DFT results

formula; symmetry; case; functional; result
BeCdO2; I-42d; at 4.5 GPa; DFT (r2SCAN); V/N 10.1 Å^3/atom
CuPS4; P-1; -; r²SCAN+D3(BJ); hole effective mass (harmonic mean over directions) 1.778 mₑ